Simulation summary

Formula & Symmetry & Functional & Result \\
\hline
Sc5Cu3 & P4/mmm & r2SCAN & number of electrons per f.u. not assigned to any atom 0.12 \\
MnInZrF7 & Cmcm & r²SCAN+U & ∂E_g/∂p -52.3 meV/GPa; computed dE_g/d ln V 3.50 eV; normalized volume derivative of the magnetic moment, (V/M)(dM/dV) 0.01; bulk modulus 67.0 GPa \\